First-principles data

V₂Mo₂Al₃ (R3̄m, No. 166) | optB88-vdW | density of states within about 0.4 eV of the Fermi level: 0.631 states/eV per atom
Ca₂PtNiN (P4/mmm, No. 123) | r²SCAN+rVV10 | density of states within about 0.4 eV of the Fermi level: 0.360 states/eV per atom